DFT results

H2O_ad + O_ad → 2 OH_ad on the mixed Al–Sc termination of Al3Sc(111); optB88-vdW//rev-vdW-DF2 (remark: not checked against measurements); reaction energy for separately adsorbed reactants and products -0.05 eV
amorphous In-Ga-O with In:Ga = 3:1, O atom (bonded to 4 In; to 3 In and 1 Ga without the defect; 3.07 Å from the defect) at an O vacancy holding one H (charge -1; as H on metal; the missing O was bonded to 4 In; nearest metals Ga at 1.6 Å, In at 2.2 Å, In at 2.3 Å, In at 2.6 Å and In at 3.7 Å); LAK on r2SCAN geometries (remark: such values missed their lab check; a learned potential made the glass; it may ionize in a larger cell; metals trap two of the electrons, and in HSE06 such forms are almost never as stable as charge +1; the sign means little, as η is near 1); ¹⁷O quadrupolar coupling constant C_Q 2.82 MHz
the gas-phase reaction Ru(dmpd)2 + H2 → Ru(dmpd)H + Hdmpd, dmpd: 2,4-dimethylpentadienyl; transition-state theory on PBE0-D3(BJ) (remark: not checked against measurements; the saddle lies below the separated products; oxidative addition wasn't searched); log10(k′/s⁻¹), with k′ the pseudo-first-order rate constant at 100 Pa co-reactant and 200 °C -11.3; log10(k′/s⁻¹), with k′ the pseudo-first-order rate constant at 100 Pa co-reactant and 300 °C -7.2; log10(k′/s⁻¹), with k′ the pseudo-first-order rate constant at 100 Pa co-reactant and 400 °C -4.4
amorphous multicomponent oxide with In, Ga and Zn cations in a mole ratio of 2:1:2, Ga atom (neighbours O at 1.83, 1.86, 1.86 and 1.86 Å; nearest metal Zn at 3.02 Å), pristine, quenched model 2; r2SCAN ΔSCF (remark: not checked against measurements; a learned potential made the glass); Ga 2p XPS binding energy shift vs. the mean over Ga atoms in the defect-free film -0.01 eV
a-Si3N4 slab terminated by NH2 (4.3 nm⁻²) and NH (4.3 nm⁻²), reaction N-H* + LaCp3 → N-La(C5H5)2* + CpH (LaCp3 = tris(cyclopentadienyl)lanthanum), 1.16 nm² supercell; r2SCAN+rVV10 (remark: its edge-sharing tetrahedra may be unusually reactive; one patch of a glass that a learned potential made; the slab has a lower form); length of the new La-N bond in the product 2.38 Å
oxygen vacancy near the Al2O3/Al0.25Ga0.75N(0001) interface, a-Al2O3 on Ga-face Al0.25Ga0.75N(0001), interface 1, 0.8 Å into the a-Al2O3, 2 Al + 1 Ga neighbours; HSE06 (remark: one site in one model; a metastable level; a nearby site is lower; a lower state of another sort isn't counted; a lower structure may be missing; this method missed its lab check); defect transition level above the valence band of Al0.25Ga0.75N for charge +2 → +1, without lattice relaxation after the transition 3.76 eV; energy gained by relaxing the defect in charge state +1 from the geometry of charge state +2 1.34 eV; defect transition level above the valence band of Al0.25Ga0.75N for charge +1 → +2, without lattice relaxation after the transition 0.96 eV; energy gained by relaxing the defect in charge state +2 from the geometry of charge state +1 1.46 eV; mass-weighted distortion ΔQ (+2/+1) 4.4 amu^½ Å
Ge–Si bond cleavage by aqueous HF2⁻ in Ge(OSiH3)(SiH3)2-SiH3 (a cluster model of SiGe beneath its native oxide), 1 M etchant, 3 more waters treated explicitly, associative channel; ωB97M-V/C-PCM//B3LYP-D4 (remark: this method missed its lab check; the change with temperature is unreliable; ωB97M-V's barriers for Ge and SiGe are far above those from measured etch rates); log10 k (Eyring, per bond, k in s⁻¹, 80 °C, 1 M etchant) -10.7
clean InP(001)-2×4 with mixed dimers, reaction SiH4(g) → SiH3* + H* (dissociative adsorption; SiH3 goes to the P atom and H to the In atom) at the two atoms of one dimer (bare In and bare P), 2.77 nm² cell; transition-state theory on rev-vdW-DF2//r2SCAN+rVV10 (remark: r2SCAN+rVV10 missed its lab check on barriers); log10 r (r in s⁻¹ per free site), from the gas phase at 1 Torr and 400 °C -2.2; log10 r (r in s⁻¹ per free site), from the gas phase at 1 Torr and 550 °C -1.2; log10 r (r in s⁻¹ per free site), from the gas phase at 1 Torr and 700 °C -0.5
amorphous multicomponent oxide with In, Ga and Zn cations in a mole ratio of 10:1:1, 10 O atoms (those within 4 Å of the defect) at an O vacancy (charge +2; the missing O was bonded to 3 In and 1 Zn; nearest metals Zn at 2.3 Å, In at 2.3 Å, In at 2.4 Å, In at 2.7 Å and Zn at 3.1 Å); r2SCAN (remark: not checked against measurements; a learned potential made the glass; without the cell's charged background, about 0.2 eV higher per unit of positive charge); average O 1s XPS binding-energy shift (initial-state approximation, referenced to the same atoms without the defect) 0.41 eV
wurtzite GaN in P63mc, O on N's site next to a vacancy of Ga, charge +1, spin 3/2, about Cs symmetry, nucleus: Ga with 4 N at 1.93 to 1.95 Å, 1.94 Å from the atom with the most spin, mean of 2 alike; DD-PBE0 on HSE06 geometries (remark: a state with opposed spins is lower; the ground state is unsure); ⁶⁹Ga nuclear quadrupole coupling eQV_zz/h 12.2 MHz; ∫(ρ↑ − ρ↓) dV over the atom's Voronoi cell -0.004 electrons
fcc Cu(111) / 4 atomic planes of fcc Ir(111) / fcc Cu(111) junction, bottom/middle/top, surface cell ratio 13:12:13, ε_max = 2.1%, in-plane rotation of close-packed rows between adjacent crystals 16° (lower interface), 16° (upper interface), leads co-oriented; r2SCAN (remark: an idealized interface); out-of-plane separation Δz between adjacent Ir and upper Cu layers 2.15 Å; minimum Ir–Cu distance between the Ir and the top Cu 2.56 Å
TS for the abstraction RhCl3 + CH3 → RhCl2 + CH3Cl in the gas phase, quartet path; ωB97X-D3(BJ); imaginary-mode wavenumber (magnitude) 449 cm-1; r_Rh–C (extra reactant–reactant bond) 2.35 Å; Mayer bond order of the additional Rh–C bond between the two reactants 0.50; sum of Hirshfeld charges on the atoms of the first reactant -0.20 e; spin density summed over the first reactant's atoms 3.06
gas-phase DEA reaction ZrO(OH) + e⁻ → Zr(OH) + O⁻; ωB97M-V//ωB97X-D3(BJ) (remark: not checked against measurements); E_th (thermochemical, 0 K) 6.05 eV
Si–O bond-breaking reaction with two HF in aqueous etching of SiO2, modeled by the Si(OH)3-OSiH3 cluster, 3 additional explicit water molecules, 1 M preassociated etchant, associative pathway; ωB97M-V/SMD//B3LYP-D4 (remark: this method missed its lab check); largest free energy barrier at 25 °C measured from the reactants or any preceding minimum 57.1 kJ mol⁻¹; log10 of the pseudo-first-order Eyring rate constant per bond in s⁻¹ at 25 °C and 1 mol/L preassociated etchant 2.8
dissociative ionization of gas-phase MoF2Cl3 by electron impact to give MoF2Cl2⁺ + Cl + 2e⁻; r2SCAN-D4//ωB97X-D3(BJ) (remark: not checked against measurements); E_th (thermochemical, 0 K) 11.42 eV
the gas-phase dissociation AlH2(OEt) → AlH(OEt) + H; B2GP-PLYP-D3(BJ)//ωB97X-D3(BJ) (remark: not checked against measurements); BDE at 0 K 3.51 eV
amorphous multicomponent oxide with In, Ga and Zn cations in a mole ratio of 4:1:1, O atom (bonded to 3 In; 3.89 Å from the defect) at interstitial H (charge -1; as a hydroxyl; nearest metals Zn at 2.3 Å, In at 2.5 Å, In at 2.6 Å, In at 2.6 Å and In at 2.8 Å); r2SCAN (remark: such values missed their lab check; a learned potential made the glass; it may ionize in a larger cell; metals trap two of the electrons, and in HSE06 such forms are almost never as stable as charge +1); ¹⁷O quadrupolar coupling constant C_Q -1.54 MHz; electric field gradient asymmetry parameter 0.52
a-TiO2 (4.1 OH/nm²), H2 adsorbed on a full inhibitor layer of ethanol (bound by EtOH + OH* → C2H5O* + H2O; 4.1 per nm²), 1.46 nm² supercell; HSE06-D3(BJ)//r2SCAN+rVV10 (remark: r2SCAN+rVV10 missed its lab check on layers' densities and losses; one patch of a glass that a learned potential made); non-dissociative adsorption energy (negative if bound) -0.11 eV
an O vacancy near the interface of monoclinic HfO2(001) on amorphous SiO2, 1.7 Å into the monoclinic HfO2 from interface 2, at a site bonded to 3 Hf; TASK (remark: one site in one model; the same calculation in HSE06 missed its lab check); effective correlation energy U_eff at charge state 0 1.38 eV; effective correlation energy U_eff at charge state -1 0.05 eV
[Ni(C5H7O2)(H2O)4]⁺ dissolved in water, octahedral, triplet, ligand bound by 2 carbonyl O; ligand, in any protonation state: acetylacetonate; ωB97M-V/SMD//B3LYP-D4 with 12 explicit outer waters; intrinsic atomic orbital charge summed over the explicit outer waters 0.20 e
Co(0001) (clean surface), surface Co atom (bonded to H and 9 Co, and to S of the adsorbate; 0.1 Å above the adsorbate-free surface's top heavy atom) beside the adsorbed product of the step EtSH → SEt* + H* (EtSH dissociates at a bond to H), adsorption density 1.19 nm⁻²; r2SCAN on r2SCAN+rVV10 geometries (remark: the product may have lower forms); ground-state q_Bader(Co) 0.16 e; Co Bader charge (core-hole state, incl. hole charge) 0.04 e; Co local magnetic moment (spin part, ground state) 1.68 μB; Co atomic spin moment (core-hole state) 0.42 μB
Cu(111) (clean surface), Al atom (bonded to 2 C, and to 3 Cu of the surface) of intact adsorbed AlHMe2, adsorption density 1.14 nm⁻²; r2SCAN ΔSCF on r2SCAN+rVV10 geometries (remark: its lab check passed, but had no case like this; its calibration, in a metal, may not carry over); binding energy E_b of the aluminum 2p3/2 level with respect to the Fermi energy after calibration to one experimental line 72.23 eV
ordered Hf0.5Zr0.5O2 in #7, vacancy-carbon pair (VO–CO), polar orthorhombic phase, Hf and Zr in alternate (001) planes, charge +3, spin 1/2, on the O site with 1 Hf and 2 Zr at a mean 2.11 Å and the O site with 2 Hf and 1 Zr at a mean 2.11 Å, about C1 symmetry, nucleus: Hf with 5 O at 2.05 to 2.11 Å and 1 C at 2.19 Å, 2.19 Å from the atom with the most spin; r2SCAN on HSE06 geometries (remark: the isotropic part lacks core polarization); A_iso(¹⁷⁷Hf) 116 MHz; ¹⁷⁷Hf anisotropic hyperfine parameter b (A∥ = a + 2b) 14.0 MHz
clean Si(001)-2×1, band of the scissor of AsH2 bonded to Si (one mode per cell) at the reacting site after the step AsH3(g) → AsH2* + H* (at the two atoms of one dimer (bare Si and bare Si)), 2.4 nm² cell; PBEsol (remark: not checked against measurements; the product may have lower forms; rough, from few k-points); IR intensity per cell summed over both in-plane directions 32 km/mol